Computed values

At the SevenNet-l3i5 (machine-learned potential) level, InAl5As3P3 (P3m1) shows a volume per atom of 22.9 Å3/atom.